rev-vdW-DF2 gives an ordered monolayer of the alkyne C12H5F17 (R-C≡CH → RCC* + ½ H2, R = 1H,1H,2H,2H-perfluorodecyl) on bare Ni(111) (3.21 molecules per nm², 1 per cell) (remark: not checked against measurements; uncertain by about 0.2 μB) an adsorption-induced change in the spin magnetic moment of the ferromagnetic slab of -1.3 μB per molecule.